Computed values

compound, space group, functional, remark, result
Ti₅Si₃, "P6₃/mcm, No. 193", PBEsol + Boltzmann transport, the same calculation in r2SCAN missed its lab check, "electron mean free path at 295 K, as ρλ over the phonon-limited resistivity (along a) 4.43 nm; electron mean free path at 295 K, as ρλ over the phonon-limited resistivity (along c) 5.52 nm; current-weighted electron mean free path at 295 K (along a) 4.66 nm; current-weighted electron mean free path at 295 K (along c) 5.81 nm"
NiAs-type NiBi, -, r²SCAN with spin–orbit coupling + Boltzmann transport, the same calculation in r2SCAN missed its lab check, "electron mean free path at 295 K, as ρλ over the phonon-limited resistivity (along a) 7.50 nm; electron mean free path at 295 K, as ρλ over the phonon-limited resistivity (along c) 7.04 nm; current-weighted electron mean free path at 295 K (along a) 8.56 nm; current-weighted electron mean free path at 295 K (along c) 8.65 nm"
LuPdAl, "P6̄2m, No. 189", RPBE + Boltzmann transport, the same calculation in r2SCAN missed its lab check; the phonons aren't converged; the lattice has imaginary phonons at 295 K in one or more functionals, "electron mean free path at 295 K, as ρλ over the phonon-limited resistivity (along a) 4.98 nm; electron mean free path at 295 K, as ρλ over the phonon-limited resistivity (along c) 4.22 nm; current-weighted electron mean free path at 295 K (along a) 5.38 nm; current-weighted electron mean free path at 295 K (along c) 4.97 nm"
rock-salt TaC, -, r²SCAN with spin–orbit coupling + Boltzmann transport, the same calculation in r2SCAN missed its lab check; the phonons aren't converged; the mean free path is too short for Boltzmann transport to be reliable, "electron mean free path at 295 K, as ρλ over the phonon-limited resistivity 3.16 nm; current-weighted electron mean free path at 295 K 3.33 nm"